According to PBE, the neutral point defect Zn_Te (2-fold site) in Hg2ZnTe3 [C2] (24 atoms per supercell, pure elements as reference) has an energy of formation of 1.11 eV.
According to rev-vdW-DF2, a neutral S vacancy (next to 3 Sn) in TiSn3S4Te4 [R3m] (24-atom cell, from the pure elements) (remark: doubtful: it includes the strain energy of another functional's geometry) has an energy of formation of 1.29 eV.
At the PBEsol level, the neutral point defect V_W in NbWS2Se2 [P3m1] (24 atoms per supercell, pure elements as reference) (remark: doubtful: it includes the strain energy of another functional's geometry) shows an energy of formation of 5.18 eV.
According to WC, a neutral Cs vacancy in CsRbH2 [R-3m] (28-atom cell, from the pure elements) (remark: doubtful: it includes the strain energy of another functional's geometry) has an energy of formation of 2.63 eV.
Experimentally, Ge (Fd-3m) has a vacancy formation energy of 192.9 kJ/mol, or 1.999 eV. According to PBE, a neutral Ge vacancy in diamond-cubic Ge [Fd-3m] (32-atom cell, from the pure elements) (remark: doubtful: it includes the strain energy of another functional's geometry) has an energy of formation of 2.01 eV.
According to PBE, the neutral point defect Be_i in LaBeSbO [P4/nmm] (32 atoms per supercell, pure elements as reference) has an energy of formation of 1.89 eV.
In the lab, Cu (Fm-3m) shows a vacancy formation energy of 1.29 eV (monovacancy). At the SevenNet-0 (machine-learned potential) level, a neutral Cu vacancy in Cu [Fm-3m] (27-atom cell, from the pure elements) shows an energy of formation of 0.93 eV.
At the PBE level, the neutral point defect V_W in TiW [Cmmm] (supercell of 32 atoms, under tungsten-rich conditions) shows an energy of formation of 3.20 eV.
According to PET-OMAD-S (machine-learned potential), the neutral point defect V_Mo in WTiMo2Te8 [Cm] (24 atoms per supercell, pure elements as reference) (remark: doubtful: it includes the strain energy of another functional's geometry) has an energy of formation of 2.97 eV.
According to PBE, the neutral point defect Ag_i in Ag (27 atoms per supercell, pure elements as reference) (remark: doubtful) has an energy of formation of 4.16 eV.
According to PBEsol, the neutral point defect V_Mo (next to 6 Se) in WMoSe2Te2 [P3m1] (36 atoms per supercell, pure elements as reference) (remark: doubtful: it includes the strain energy of another functional's geometry) has an energy of formation of 5.02 eV.
At the SevenNet-0 (machine-learned potential) level, the neutral point defect V_Ag in AgCuAs2S2 [Pmn21] (24 atoms per supercell, pure elements as reference) shows an energy of formation of 0.44 eV.
At the r2SCAN level, a neutral S vacancy (site 1 of 2) in Mg2SnS3 [Immm] (30-atom cell, from the pure elements) shows an energy of formation of 3.10 eV.
At the PBEsol+D3(BJ) level, the neutral point defect V_Al in fluorite-type Al2Cu (supercell of 24 atoms, under aluminum-rich conditions) (remark: doubtful: it includes the strain energy of another functional's geometry) shows an energy of formation of 2.45 eV.
According to LAK, the neutral point defect V_C in Ge5Si2C [P3m1] (32 atoms per supercell, pure elements as reference) (remark: doubtful: it includes the strain energy of another functional's geometry) has an energy of formation of -1.29 eV.
At the PBEsol level, a neutral O vacancy (next to 2 Ge and 1 W) in WGe2SiO8 [Immm] (24-atom cell, from the pure elements) (remark: doubtful: it includes the strain energy of another functional's geometry) shows an energy of formation of 4.26 eV.
At the PET-OMat-S (machine-learned potential) level, the neutral point defect Cu_i in TiSi3C4 [R3m] (32 atoms per supercell, pure elements as reference) shows an energy of formation of 2.65 eV.
According to PET-OMAD-S+D3(BJ) (machine-learned potential), a neutral Zn vacancy in chalcopyrite ZnGeAs2 [I-42d] (32-atom cell, from the pure elements) has an energy of formation of 1.51 eV.
At the LDA level, a neutral Te vacancy (site 3 of 6) in a sheet of BiSb3Te6 (20-atom cell, from the pure elements) shows an energy of formation of 1.81 eV.
At the PBEsol level, the neutral point defect V_Se (site 6 of 6) in CdHgSe2 [P1] (24 atoms per supercell, pure elements as reference) shows an energy of formation of 2.04 eV.
At the SevenNet-0 (machine-learned potential) level, the neutral point defect V_Se in Zn2SSe [R3m] (28 atoms per supercell, pure elements as reference) shows an energy of formation of 3.47 eV.
At the PET-OMat-S (machine-learned potential) level, the neutral point defect V_Si (next to 4 C) in GeSi3C3Sn [P3m1] (32 atoms per supercell, pure elements as reference) shows an energy of formation of 4.36 eV.
At the PET-OMAD-S (machine-learned potential) level, the neutral point defect Se_Pt (site 1 of 3) in Pt2Se3Te [P-3m1] (36 atoms per supercell, pure elements as reference) (remark: doubtful: it includes the strain energy of another functional's geometry) shows an energy of formation of 1.68 eV.
According to PW91, the neutral point defect V_Ni in Be4NiSi [F-43m] (24 atoms per supercell, pure elements as reference) (remark: doubtful: it includes the strain energy of another functional's geometry) has an energy of formation of 2.75 eV.